DFT results

[our DFT code (r²SCAN)] magnesium-doped AlAs containing 40 mol% GaAs, with a dopant concentration of 10^18 cm⁻³, after growth in 10^−3 bar of hydrogen at 520 °C and anion share 0.5 followed by annealing at 350 °C: log₁₀(p/cm⁻³) = 17.86, acceptor depth = 0.0462 eV, thermodynamic supersaturation = 0.0246 eV
[our DFT code (r²SCAN)] WS2:Ta ([Ta] = 10^19.4 cm⁻³, growth temperature 1100 °C, anion share 0.6): log₁₀(p/cm⁻³) = 18.85, thermodynamic supersaturation = -0.929 eV
[VASP (PBEsol with hybrid band edges)] AlSb grown at 700 °C with anion share 0.5, incorporating 50% GaSb and 10^16.6 magnesium atoms per cm³: log₁₀(p/cm⁻³) = 16.60, solid solubility as log10(atoms/cm³) = 19.14, thermodynamic supersaturation = -0.786 eV
[our DFT code (r²SCAN)] ZnTe with 10% CdTe, doped with 10^17.5 cm⁻³ As, grown at 500 °C with anion share 0.4: log₁₀(p/cm⁻³) = 17.42, thermodynamic supersaturation = -0.605 eV